Q: What does HSE06 on r2SCAN geometries give for a Zn atom (bonded to 4 O; 3.79 Å from the defect) at an O vacancy holding one H (charge -1; as H on metal; the missing O was bonded to 1 In and 2 Ga; nearest metals Ga at 1.6 Å, In at 1.6 Å, Ga at 2.2 Å, In at 3.1 Å and Ga at 3.6 Å) in amorphous InGaZnO4 (cooled at 3 K/ps) (remark: such values missed their lab check; a learned potential made the glass; metals trap two of the electrons, and in HSE06 such forms are almost never as stable as charge +1)?
A: The ⁶⁷Zn NQCC (C_Q) is 24.5 MHz.

Task: estimate the r2SCAN+rVV10 on rev-vdW-DF2 geometries result for an ordered monolayer of the carboxylic acid C19H38O2 (R-COOH → RCOO* + ½ H2, R = octadecyl) on clean iridium (111) surface (coverage 5.24 molecules nm⁻², 1 per surface cell) (remark: not checked against measurements).
Answer: work function Φ of the uncoated substrate 5.64 eV

Q: What does RPBE//r2SCAN+rVV10 give for the reaction O-H* + WF6 → O-WF5* + HF (first ligand exchange) on hydroxylated monoclinic HfO2(001), with 7.6 bridging OH per nm² (1.06 nm² cell) (remark: not checked against measurements)?
A: The pre-reaction adsorption energy (negative = energetically favorable) is 0.22 eV and the reaction energy at the best site found, after byproduct desorption and relative to the separated reactants is 0.09 eV.

Task: estimate the BEEF-vdW on rev-vdW-DF2 geometries result for an ordered monolayer of the aminosilane C16H34F3NSi (O-H* + R-SiMe2(NMe2) → O-SiMe2R* + HNMe2, R = 12,12,12-trifluorododecyl) on α-quartz SiO2(0001) with 9.7 geminal silanols per nm² (remark: not checked against measurements; a small difference, which magnifies errors).
Answer: differential reaction energy per molecule from 1.95 to 2.44 molecules/nm² (negative = favorable) -1.2 eV and differential reaction energy per molecule from 2.44 to 3.25 molecules/nm² (negative = favorable) 1.2 eV

Task: estimate the rev-vdW-DF2 result for Mo(N(CH3)2)4 adsorbed on Mo(110) precovered with 9.1 O per nm² (1.75 nm² cell) (remark: this method missed its lab check on clean surfaces).
Answer: E_ad (negative = bound) -3.40 eV

Q: What does ωB97M-V/C-PCM//B3LYP-D4 give for the aqueous cleavage of the Ti-N bond of Ti(OOH)(OH)2-NHTi(OH)3 (a cluster model of titanium nitride in peroxide) by HF with H3O⁺ (explicit solvation by 3 extra waters, 1 molar etchant in preassociated form, bond from metal to entering group formed first) (remark: this method missed its lab check; no saddle was found, so a constrained structure stands in for it; includes the metal's uptake of water; the metal may hold too few waters; forms with a further bridge, which can be much lower, were left out)?
A: The Gibbs energy of the Ti–N cleavage transition state (TS2) at 25 °C measured from the reactants at infinite separation is -39.3 kJ mol⁻¹.

Task: estimate the transition-state theory on rev-vdW-DF2//r2SCAN+rVV10 result for the reaction TiCl4 → TiCl3* + Cl* at a full inhibitor layer of aniline (bound by aniline → C6H6N* + ½ H2; 1.9 per nm²), less one molecule per cell, on pristine Ru(0001) (10 Pa gas pressure, 1.57 nm² cell) (remark: not checked against measurements; from a constrained structure, not a true saddle; other bonds change too; with estimated vibrations).
Answer: log10 k_fwd (k_fwd in s⁻¹, adsorbed reactant) at 250 °C 12.9

Q: What does HISS give for interstitial O in amorphous Ga-Zn-O with an Ga/Zn atomic ratio of 5/1 (at a site where it rests at charge 0 as a peroxide ion, with O bonded to Ga at 1.94 Å, Ga at 2.27 Å, and O bonded to Ga at 1.92 Å, Zn at 2.25 Å, Ga at 2.32 Å) (remark: a learned potential made the glass; not checked against measurements, and a related check on crystals missed; one site in one model)?
A: The trap depth E_c − E_t (0/-2) is 2.36 eV and the trap level E_t − E_v (0/-2) is 1.96 eV.

Task: estimate the r2SCAN+rVV10 result for wurtzite GaN doped with Sc (33.3% of all cation sites), with the dopants restricted to alternating c-planes (unstrained Ga₃₂Sc₁₆N₄₈ supercell) (remark: the same calculation in HSE06 missed its lab check).
Answer: calculated band gap (counting any defect levels) 2.71 eV

Task: estimate the HSE06 ΔSCF on r2SCAN+rVV10 geometries result for an S atom (bonded to 2 Si of the surface) of adsorbed atomic S on p(2×2) asymmetric-dimer reconstruction of clean Si(100) (at a coverage of 0.85/nm²) (remark: its lab check passed, but had no case like this).
Answer: S 2p3/2 binding energy (referenced to the vacuum level of the adsorbate-free surface, calibrated to one measured line) 166.55 eV

Q: What does LDA on r2SCAN+rVV10 geometries give for a substrate-free ZrO₂ film with a thickness of 4 cation layers, cut parallel to the (010) plane of the polar Pca21 crystal (polar along c, each face carrying 2 H₂O per 27 Å² surface cell) (remark: the same calculation in r2SCAN+rVV10 missed its lab check; it may have no barrier to the lower form; only metastable)?
A: The surface energy (mean of both faces, relative to the crystal and free H2O at 0 K) is -0.46 J/m^2 and the average adsorption energy E_ads per H₂O molecule, referenced to the clean slab (negative if favourable) is -1.980 eV.

Q: What does r2SCAN+rVV10 give for a cluster of 5 Pt atoms on the bare TaC(100) surface (most stable of the structures adsorbed flat)?
A: The smallest Pt-Pt separation within the cluster is 2.67 angstrom, the shortest adsorbate–C(surface) distance is 1.95 angstrom, the Bader charge transfer from the cluster to the support (positive when the cluster loses electrons) is -2.12 e, the net Hirshfeld spin moment of the cluster is 0.0 μB and the cluster adhesion energy referenced to the unrelaxed gas-phase cluster in its supported shape (positive means bound) is 16.65 eV.

Q: What does rev-vdW-DF2 give for isolated Re atom on defective free-standing ML 1H-TaS₂ (one V_S, upper S sublayer) (at the top of the penetration barrier)?
A: The Δz from the sheet mid-plane (positive upward) is -0.99 angstrom, the Bader charge on the Re atom is 0.08 e, the Hirshfeld-partitioned spin magnetization on Re is 0.00 μB, the N↑ − N↓ is 0 μB, the shortest rhenium–sulfur distance is 2.31 angstrom and the shortest rhenium–tantalum distance is 2.60 angstrom.

Q: What does r²SCAN give for an Cu atom inserted into amorphous Ni₆₀Nb₄₀ (initially placed in the largest voids and relaxed, averaged over sites) (remark: this method missed its lab check; a learned potential made the glass; other atoms move most in some hops; single hops understate the barrier to diffusion)?
A: The E_m of the easiest single hop is 1.22 eV.

Task: estimate the HSE06 result for the point defect Siᵢ in β-silicon nitride (charge +3, spin 1/2, about Cs symmetry, nucleus: N with 3 Si at 1.74 Å, 3.36 Å from the atom with the most spin).
Answer: ¹⁴N principal hyperfine coupling constant (smallest in magnitude) 1.09 MHz, ¹⁴N HFC principal value A_ii (second largest in magnitude) 1.10 MHz, largest-magnitude principal value of the ¹⁴N hyperfine tensor 6.48 MHz and core spin-polarisation contribution to the ¹⁴N Fermi contact term -1.65 MHz

Task: estimate the r2SCAN+rVV10 result for the reaction WF5* + H2 → WHF4* + HF on amorphous Al₂O₃ surface of 7.2 OH/nm² carrying the O-WF₅* product of the WF₆ step O-H* + WF₆ → O-WF₅* + HF (simulation cell cross-section 1.11 nm²) (remark: one patch of a glass that a learned potential made; the precursor's own reaction is doubtful; the slab has a lower form).
Answer: H–F separation at the saddle point for the bond that forms 1.13 angstrom, W–H separation at the saddle point for the bond that forms 1.85 angstrom, interatomic H–H distance at the TS for a bond that breaks 1.03 angstrom, d_TS(W–F) of the bond cleaved in the reaction 2.28 angstrom, lower bound on ν_imag of the transition state 453 cm⁻¹ and ΔZPE‡ relative to the separated reactants 0.14 eV

Task: estimate the ωB97X-D3(BJ) result for gaseous HfCpCl⁻ (doublet, anion of: chloro(cyclopentadienyl)hafnium).
Answer: charge on the Hf atom from Hirshfeld population analysis (HPA) -0.09 e, Hirshfeld charge on the Cp ligand -0.52 e, charge on the Cl atom from Hirshfeld population analysis (HPA) -0.39 e, Hirshfeld ρ_s(Hf) 0.79, Hirshfeld α − β electron population of the cyclopentadienyl ligand 0.21 and Hirshfeld ρ_s(Cl) 0.00

Task: estimate the r²SCAN result for an O atom (bonded to 2 In and 1 Ga at 1.89 to 2.13 Å) in a-In–Ga–Zn–O with cation ratio In:Ga:Zn = 2:3:1 (undefected host, quenched structure no. 1) (remark: such values missed their lab check; a learned potential made the glass).
Answer: C_Q (e²qQ/h) of ¹⁷O 5.11 MHz and quadrupolar asymmetry 0.59

Q: What does LAK on r2SCAN+rVV10 geometries give for 2H-WS2 (P63/mmc) with P on 1% of the S sites (3.7×10²⁰ cm⁻³) (bulk layered crystal, periodic array of neutral dopants, at the undoped r2SCAN+rVV10 lattice, no spin-orbit coupling) (remark: not checked against measurements)?
A: The impurity scattering potential for holes (rms matrix element times cell volume) at q = 0.46 Å⁻¹ and 0.34 eV from the valence band edge is 130 eV Å³.

Task: estimate the HSE06 on r2SCAN geometries result for a Zn atom (bonded to 5 O; 2.96 Å from the defect) at interstitial H (charge -1; as a hydroxyl; nearest metals Zn at 2.4 Å, In at 2.4 Å, In at 2.8 Å, Zn at 3.0 Å and In at 3.0 Å) in amorphous In-Zn oxide (In:Zn = 1:2) (remark: such values missed their lab check; a learned potential made the glass; it may ionize in a larger cell; metals trap two of the electrons, and in HSE06 such forms are almost never as stable as charge +1).
Answer: ⁶⁷Zn NQCC (C_Q) 11.8 MHz